{"formula": "In4SeS5", "sg": "Imma", "case": "anion: S", "xc": "DFT-r2SCAN", "hydrolysis reaction energy ΔE for H₂S generation [eV per H₂O]": 0.06}
{"formula": "hexagonal Ni₄LuB(101̄0) surface", "sg": "No. 191", "case": "without spin polarization", "xc": "DFT-r2SCAN", "specific surface energy [J/m^2]": 2.2}
{"formula": "Cu2InBSe4", "sg": "I-4", "xc": "the Wannier-Mott model (on r2SCAN's masses and permittivity)", "remark": "by the Wannier-Mott model", "calculated binding energy of the exciton associated with the optical gap [eV]": 0.01}
{"formula": "monoclinic In₂Cs₂Sb₃", "sg": "No. 14", "xc": "r2SCAN+rVV10", "cell volume per atom [Å³/atom]": 39}